Calculated properties

According to revPBE, orthorhombic Ta₃NbC₄ [Cmmm] has a density of states within about 0.4 eV of the Fermi level of 0.314 states/eV per atom.
At the PET-OMAD-S (machine-learned potential) level, orthorhombic In₃AlAs₃Sb [Pmm2] shows a bulk modulus of 53 GPa.